First-principles data

gaseous Fe(PH3)(CO)4, from the crystal with space group Cc, 2 formula units per primitive cell / rev-vdW-DF2 / net dipole moment 4.02 D / lowest harmonic vibrational wavenumber 33 cm⁻¹ / average Fe–C bond length 1.779 Å / average Fe–P bond length 2.199 Å
gaseous SiFCl3 / PBE0-D3(BJ) / magnitude of the dipole moment 0.56 D / E(HOMO) -9.64 eV / theoretical frontier orbital energy gap 8.96 eV / zero-point vibrational energy (ZPVE) 22.6 kJ/mol / standard entropy S° at 298 K 332 J/(mol K) / strongest IR band position (harmonic) 638 cm⁻¹
gaseous LaCp3(NCMe), NCMe: acetonitrile / PBE0-D3(BJ) / magnitude of the dipole moment 7.42 D / E(HOMO) -5.46 eV / theoretical frontier orbital energy gap 4.62 eV / zero-point vibrational energy (ZPVE) 779.4 kJ/mol / standard entropy S° at 298 K 612 J/(mol K) / strongest IR band position (harmonic) 774 cm⁻¹
gaseous Ti(C5Me5)(OMe), name: methoxo(pentamethylcyclopentadienyl)titanium / ωB97M-V without VV10//ωB97X-D3(BJ) / magnitude of the dipole moment 1.06 D
gaseous Ti(C5Me5)(NEt2)3 / PBE0-D3(BJ) / magnitude of the dipole moment 0.96 D / E(HOMO) -5.12 eV / theoretical frontier orbital energy gap 4.48 eV / zero-point vibrational energy (ZPVE) 1687.0 kJ/mol / standard entropy S° at 298 K 841 J/(mol K) / strongest IR band position (harmonic) 3041 cm⁻¹
an isolated pair of neutral He and Cd atoms, lowest electronic state found, positive if the Cd end is positive / scalar-relativistic r2SCAN / dipole moment at a separation of 0.3 Å 0.04 D / dipole moment at a separation of 0.35 Å -1.23 D / dipole moment at a separation of 0.4 Å -1.28 D / dipole moment at a separation of 0.45 Å -1.36 D / dipole moment at a separation of 0.5 Å -1.49 D / dipole moment at a separation of 0.6 Å -2.00 D
gaseous GeMe3I / PBE0-D3(BJ) / magnitude of the dipole moment 3.04 D / E(HOMO) -7.14 eV / theoretical frontier orbital energy gap 6.70 eV / zero-point vibrational energy (ZPVE) 291.1 kJ/mol / standard entropy S° at 298 K 400 J/(mol K) / strongest IR band position (harmonic) 848 cm⁻¹
gaseous W(PH3), name: (phosphine)tungsten / ωB97M-V without VV10//ωB97X-D3(BJ) (remark: a ground state's spin is unsure) / magnitude of the dipole moment 3.26 D